Simulation summary

DFT-PBE predicts that SrSn3Te4 in Pm-3m, No. 221 has a calculated bandgap of 0.25 eV. PET-OMat-S (machine-learned potential) predicts that Mg2SnGeN4 in Pc, No. 7 has a Hill shear modulus of 73.29 GPa, an E_VRH of 184.5 GPa, a polycrystalline Poisson's ratio ν (Hill average) of 0.259, a polycrystalline longitudinal elastic wave velocity vl of 6.952 km s⁻¹, a polycrystalline shear wave velocity of 3.966 km s⁻¹ and an elastic-constant Debye temperature TD of 555.4 K. GW (G0W0 from PBE) gives zincblende gallium(III) arsenide in F-43m, No. 216 a calculated Eg (direct) of 0.978 eV. Experimentally, GaAs (F-43m) has a band gap of 1.42 eV (sphalerite, 298 K). DFT-PBE predicts that GaSb3N4 in P-43m, No. 215 has a ρ of 5.950 g/cm^3, a mean nearest-neighbor separation of 2.137 Å, a lattice parameter a of 5.156 Å and a ⟨dNN⟩ (Sb site, 4-fold coordination) of 2.305 Å.